| crystal | space group | case | theory | formation energy [eV/atom] |
|---|---|---|---|---|
| monoclinic CuTe<sub>2</sub>I | P2<sub>1</sub>/c, No. 14 | - | GGA-PBEsol | -0.18 |
| triclinic NbTa<sub>5</sub>C<sub>2</sub>N | P1, No. 1 | - | r²SCAN | -0.80 |
| monoclinic In<sub>2</sub>BiSbTe<sub>6</sub> | Cm, No. 8 | - | PET-OMat-S+D3(BJ) (machine-learned potential) | -0.21 |
| orthorhombic Ti<sub>4</sub>NbZr<sub>2</sub>HfSi<sub>8</sub> | Pmm2, No. 25 | - | PET-OMat-S (machine-learned potential) | -0.49 |
| PbBrI | P3m1 | - | DFT-LDA | -1.05 |
| monoclinic SnHfS<sub>2</sub>Se<sub>2</sub> | P2/m, No. 10 | 2D sheet, 1 ML | PBE+D3(BJ) | -0.86 |
| monoclinic Pd-Au compound Pd<sub>2</sub>Au<sub>3</sub> | C2/m, No. 12 | - | GGA-PBEsol | -0.07 |
| monoclinic Pb<sub>2</sub>SrBaS<sub>4</sub>O<sub>16</sub> | Pm, No. 6 | - | GGA-PBE | -1.85 |